Calculated properties

monoclinic HfO2, O self-interstitial neighboring a W-on-Hf substitution, charge -1, spin 1/2, about C1 symmetry, nucleus: O with 3 Hf at 2.17 to 2.27 Å and 1 W at 2.25 Å, 2.25 Å from the atom with the most spin
functional: PBEsol on HSE06 geometries
¹⁷O isotropic hyperfine coupling constant: -1.51 MHz
anisotropic ¹⁷O hyperfine coupling constant b (A∥ = a + 2b): -2.87 MHz
¹⁷O C_Q: -2.05 MHz
spin-up minus spin-down electron count in the atom's Voronoi cell: 0.026 electrons

Si-Si bond cleavage in SiF3-Si(OH)3 (a cluster model of silicon) by OH⁻ in aqueous solution, 3 further explicit waters, etchant at 1 mol/L, associative path
functional: ωB97M-V/C-PCM//B3LYP-D4
remark: this method missed its lab check
Gibbs energy change ΔG for forming the prereaction complex from the separated reactants at 25 °C: -40.4 kJ/mol
relative Gibbs free energy of TS1 (Si-O bond forming and 2 H transfers, 25 °C, separated reactants set to zero): -16.7 kJ/mol
free energy ΔG of the reaction intermediate referenced to infinitely separated reactants (adduct, 25 °C): -83.7 kJ/mol
relative Gibbs free energy of transition state 2 at 25 °C (Si–Si bond cleavage and H transfer, separated reactants taken as zero): 2.5 kJ/mol
relative Gibbs energy of the post-reaction complex (25 °C, separated reactants as zero): -220.9 kJ/mol

ZnInGaO4 (R3m), Ce-on-Ga substitution, ordered model, charge +1, no free-carrier scattering, 1e20 defects/cm³, averaged over directions
functional: PBEsol (partly with r2SCAN force constants) + T-matrix and Boltzmann transport
remark: the same calculation in r2SCAN missed its lab check on dopants that give free carriers; the defect's scattering is probably a little low; the real, disordered material conducts heat much less well
κ_lat at 300 K with boundary scattering (L = 20 nm): 4.63 W/m·K
κ_lat at 300 K with boundary scattering (L = 100 nm): 7.61 W/m·K
κ_lat at 300 K with boundary scattering (L = 1000 nm): 12.6 W/m·K

alpha-quartz GeO2 (P3121), P-on-Ge substitution neighboring an Al-on-Ge substitution, charge 0, atom: O with 1 P at 1.50 Å and 1 Al at 1.81 Å, 1.5 Å from the defect
functional: r2SCAN meta-GGA
net Bader charge on O in the ground state: -1.57 e
O Bader charge variation ΔQ with respect to the perfect lattice: -0.31 e

ion-pair process e⁻ + MoCl5(NiPr2)(g) → MoCl5⁻(g) + NiPr2⁺(g, rearranged) + e⁻
functional: PBE0-D3(BJ)//ωB97X-D3(BJ)
remark: not checked against measurements
minimum energy thermochemically required for the reaction at 0 K: 1.64 eV

indium zinc oxide (amorphous, 1 In per 3 Zn), O atom (bonded to 1 In and 3 Zn at 1.95 to 2.25 Å), defect-free, quenched sample 7
functional: r2SCAN with semicore states
remark: such values missed their lab check; a learned potential made the glass
¹⁷O quadrupolar coupling constant C_Q: -2.60 MHz

the reaction SiHCl3* → SiCl3* + H* on Si-terminated tetragonal MoSi2(112) precovered with 2.4 (CH3)3CN per nm², 1.65 nm² cell
functional: rev-vdW-DF2
remark: this method missed its lab check on clean surfaces' barriers; the barrier may be too low, as DFT didn't follow the whole path
E_TS − E_IS, with the adsorbed reactant as initial state: 0.61 eV
saddle-point energy with respect to the gaseous reactant: 0.24 eV

antipolar orthorhombic (Pbca) HfO2 doped with 12.5 cat.% Al, charge-compensated by oxygen vacancies on 3.12% of the O sites, clamped to the polar phase's (001) plane at +2% biaxial strain, in its own lowest orientation, one quasi-random Hf28Al4O62 cell
functional: DFT (PBEsol)
remark: not checked against measurements
smallest of the three pseudocubic lattice parameters: 4.865 angstrom
intermediate axis length of the pseudocubic unit cell: 5.076 angstrom
maximum pseudocubic lattice parameter: 5.348 angstrom